Y6As2PSb3 in C2/m by HSE12 → computed band gap 0.00 eV
LaZr3N4 in Pm-3m by HSEsol → computed band gap 0.00 eV